DFT results

Compound & Space group & Case & Theory & Remark & Theoretical minimum direct energy gap [eV] & expt. \\
\hline
2H-silicon carbide & P63mc & +1% biaxial strain in the (0001) plane & HSE06@PBE & - & 4.926 & unstrained SiC (3C, F-43m): smallest direct gap 5.8 eV (X5v-X1c critical point transition, assigned with band calculation, reflectivity) \\
ordered RuGe0.75Si0.25 & R3 & -0.5% biaxial strain in the (0001) plane & PBE0@PBE & doubtful: the step to a band edge, which was taken from another method's bands, may not hold here & 0.857 & - \\